DFT results

Task: estimate the r²SCAN result for Sc4CP2 (Pbam).
Answer: mass density 3.36 g/cc, energy above the convex hull of competing phases 13 meV atom⁻¹, cohesive energy (E_coh) 5.58 eV/atom and density of states at the Fermi level 0.58 per eV per atom

Q: What does HSE give for CaZrV2O8 (I-4m2)?
A: The aa component of the lattice thermal conductivity tensor at 300 K (phonon Boltzmann equation, DFT-HSE06) is 4.62 W/mK, the κ_lat along the b axis at 300 K from the phonon Boltzmann equation in HSE06 is 4.62 W/mK, the κL along c at 300 K (HSE06, phonon BTE) is 6.46 W/mK, the phonon mean free path at 50% cumulative lattice thermal conductivity at 300 K (BTE, HSE06) is 13.4 nm, the isotropic average of κl at 300 K in the absence of isotopic disorder (HSE06 Boltzmann transport calculation) is 5.25 W/mK and the four-phonon scattering fraction for heat-carrying phonons at 300 K (BTE, HSE06) is 8.6 %.

Q: What does r²SCAN+rVV10 give for SiS (Pnma)?
A: The heat of formation is -0.1 eV/atom.

Task: estimate the r²SCAN result for La3Ni2B2N3 (I4/mmm).
Answer: bulk modulus B0 153 GPa

Q: What does r²SCAN+rVV10 give for pilsenite (Bi4Te3)?
A: The αV/3 at 300 K (r2SCAN, full QHA) is 15.5 ×10⁻⁶ K⁻¹ and the fraction of the positive contribution to thermal expansion canceled by modes with negative Grüneisen parameters at 300 K (dispersion-corrected r2SCAN) is 0.00 %.

Q: What does rev-vdW-DF2 give for BiInS (C2/m)?
A: The volume per atom is 30 Å³/atom.

Q: What does r²SCAN give for La2CoO4 (P42/ncm) (temperature: 300, grain: 50) (remark: without scattering by spins)?
A: The largest eigenvalue of κ_lat (r2SCAN, phonon BTE, T = 300 K) is 2.46 W/mK, the isotope-pure κph at T = 300 K, averaged over directions (BTE, r2SCAN) is 2.44 W/mK, the lattice thermal conductivity along the a axis at 300 K from the Boltzmann transport equation with r2SCAN is 2.46 W/mK, the κph(300 K) parallel to b from the Peierls–Boltzmann equation at the r²SCAN level is 2.46 W/mK and the lattice thermal conductivity along the c axis at 300 K (BTE, r2SCAN) is 2.37 W/mK.

Q: What does r²SCAN give for Ag2CdGeSe4 (I-4) (temperature: 300)?
A: The largest eigenvalue of κ_lat (r2SCAN, phonon BTE, T = 300 K) is 0.47 W/mK, the isotope-pure κph at T = 300 K, averaged over directions (BTE, r2SCAN) is 0.45 W/mK, the 4-phonon to total scattering rate ratio for heat-carrying modes (phonon BTE, r2SCAN, 300 K) is 36.0 %, the Λ50 at 300 K (phonon BTE, r2SCAN) is 5.8 nm, the lattice thermal conductivity along the a axis at 300 K from the Boltzmann transport equation with r2SCAN is 0.43 W/mK and the κph(300 K) parallel to b from the Peierls–Boltzmann equation at the r²SCAN level is 0.43 W/mK.

Task: estimate the r²SCAN, from the Fermi surface result for K2SnBi (Pbcm).
Answer: mean intraband plasma frequency 2.14 eV

Q: What does HSE06+D3 give for C3H8ON2F (P1)?
A: The net magnetization is 0.0 μB/atom.

Task: estimate the r²SCAN result for the (1 1 1) Cs2Te3 surface (Cmc2_1).
Answer: specific surface energy 0.2 J/m2

Task: estimate the r²SCAN result for EuAl2S4 (Fddd) (remark: the magnetic order is undecided).
Answer: maximum local magnetic moment 6.90 Bohr magnetons, magnetic polarization J 0.51 T and lowest energy among non-FM spin configurations, referenced to FM 1 meV per magnetic atom

Q: What does HSE give for CaZnOS (calcium zinc oxysulfide) (P6_3mc)?
A: The calculated energy band gap is 4.0 eV.
Experiment gives it a band gap of 3.7 eV (hexagonal).

Task: estimate the a model fitted to full electron-phonon transport (PBEsol, on bands fitted to HSE06's, with spin-orbit coupling) result for ordered Cd0.5Zn0.5Te (I-42d) (carriers: electrons).
Answer: optimized power factor S²σ for electron doping (directional mean, model calibrated on full matrix elements) 8.9 μW/(cm K²)

Task: estimate the r²SCAN result for ZrTe4 (I4_1/amd).
Answer: heat of formation -0.5 eV/atom

Task: estimate the HSE result for YGeH (Cmcm).
Answer: calculated energy band gap 0.0 eV